Crystal & Symmetry & Case & Theory & Result \\
\hline
Al$_{3}$GaSc$_{2}$N$_{6}$ & P3m1 & - & PET-MAD-S 1.6 (machine-learned potential) & formation energy -1.5 eV per atom \\
Pd3WS3Se2 & Cm & - & vdW-DF-cx & theoretical energy band gap 0.0 eV \\
CuHf2Bi3 & P-4m2 & - & PBEsol & average DOS within approximately ±0.2 eV of the Fermi level 0.617 states/eV per atom; shear modulus (VRH average) 43.92 GPa; Young's modulus (Voigt–Reuss–Hill average) 113.6 GPa; elastic constant C$_{11}$ 131.1 GPa; elastic constant C$_{12}$ 79.15 GPa; elastic constant C$_{13}$ 62.59 GPa \\
Al$_{3}$InP$_{3}$Sb & Amm2 & - & vdW-DF-cx & theoretical energy band gap 0.0 eV \\
Hg$_{2}$Pb$_{3}$Se$_{2}$Te$_{3}$ & R3m & - & BLYP & average DOS within approximately ±0.2 eV of the Fermi level 0.220 states/eV per atom \\
InTi$_{2}$Si & P4/mmm & - & PBEsol & formation energy -0.4 eV per atom \\
Mg2YN & R-3m & - & HSE06 & theoretical energy band gap 0.0 eV \\
NiAs-type SnCu & P63/mmc & +2.4% biaxial strain in the (10-10) plane, other dimensions held & HSE06 & frequency of the lowest Γ-point optical mode (negative values denote imaginary frequencies) 87.57 1/cm \\